First-principles data

- gas-phase dissociative ionization e⁻ + P(vinyl)2 → P(vinyl)⁺ (rearranged) + C2H3 + 2 e⁻: r2SCAN-D4//ωB97X-D3(BJ) (remark: not checked against measurements) thermodynamic threshold energy at 0 K 11.98 eV
- gas-phase reaction e + BaH2 → BaH + H⁺ + 2e: CCSD(T)//ωB97X-D3(BJ) (remark: not checked against measurements) thermodynamic threshold energy at 0 K 16.00 eV
- the gas-phase dissociative electron attachment e⁻ + AlH(SH) → Al(SH)⁻ + H: B2GP-PLYP-D3(BJ)//ωB97X-D3(BJ) (remark: not checked against measurements) thermodynamic threshold energy at 0 K 1.49 eV
- dissociative electron capture by gaseous BH2(CO) to form the BH2⁻ anion and neutral CO: PBE0-D3(BJ)//ωB97X-D3(BJ) (remark: not checked against measurements; a ground state's spin is unsure) thermodynamic threshold energy at 0 K 2.16 eV
- gas-phase dissociative ionization e⁻ + GeMe2F → GeMe2 + F⁺ + 2 e⁻: ωB97M-V//ωB97X-D3(BJ) (remark: not checked against measurements; a structure keeps a stray imaginary mode) thermodynamic threshold energy at 0 K 21.73 eV
- the gas-phase dissociative ionization e⁻ + GaCl(NMe2) → Ga(NMe2) + Cl⁺ + 2 e⁻: r2SCAN-D4//ωB97X-D3(BJ) (remark: not checked against measurements) thermodynamic threshold energy at 0 K 15.69 eV
- gas-phase reaction e + SiFClBrI → SiFClBr + I⁺ + 2e: B2GP-PLYP-D3(BJ)//ωB97X-D3(BJ) (remark: not checked against measurements) thermodynamic threshold energy at 0 K 13.39 eV
- the gas-phase dissociative ionization e⁻ + TaI5 → TaI4 + I⁺ + 2 e⁻: CCSD(T)//ωB97X-D3(BJ) (remark: not checked against measurements; includes a large, rough spin-orbit shift) thermodynamic threshold energy at 0 K 12.07 eV
- dissociative attachment of a free electron to an isolated CdS molecule producing Cd and S⁻: PBE0-D3(BJ)//ωB97X-D3(BJ) (remark: not checked against measurements) thermodynamic threshold energy at 0 K -1.00 eV
- the gas-phase dissociative ionization e⁻ + Zn(OEt)2 → Zn(OEt)⁺ + OEt + 2 e⁻: PBE0-D3(BJ)//ωB97X-D3(BJ) (remark: not checked against measurements; a structure keeps a stray imaginary mode) thermodynamic threshold energy at 0 K 11.49 eV
- the gas-phase dissociative ionization e⁻ + SnCl2(NEtMe) → SnCl(NEtMe) + Cl⁺ + 2 e⁻: ωB97M-V//ωB97X-D3(BJ) (remark: not checked against measurements) thermodynamic threshold energy at 0 K 15.24 eV
- gas-phase ion-pair formation e⁻ + Fe(CO)4(CNMe) → Fe(CO)3(CNMe)⁻ + CO⁺ + e⁻, CNMe: methyl isocyanide: ωB97M-V//ωB97X-D3(BJ) (remark: not checked against measurements; the double hybrid and the other functionals disagree) thermodynamic threshold energy at 0 K 14.20 eV
- gas-phase electron-impact dissociative ionization e + CF3CHO → CF3CO⁺ + H + 2e, parent molecule: trifluoroacetaldehyde: ωB97M-V//ωB97X-D3(BJ) thermodynamic threshold energy at 0 K 12.44 eV
- the gas-phase ion-pair formation e⁻ + GaMe2(OtBu) → GaMe(OtBu)⁺ + CH3⁻ + e⁻: ωB97M-V//ωB97X-D3(BJ) (remark: not checked against measurements) thermodynamic threshold energy at 0 K 9.37 eV
- gas-phase DEA reaction YBr2(NH2) + e⁻ → YBr(NH2)⁻ + Br: ωB97M-V//ωB97X-D3(BJ) (remark: not checked against measurements) thermodynamic threshold energy at 0 K 3.58 eV
- gas-phase dissociative electron attachment e⁻ + AlH2(iPr) → AlH(iPr) + H⁻: r2SCAN-D4//ωB97X-D3(BJ) (remark: not checked against measurements) thermodynamic threshold energy at 0 K 2.71 eV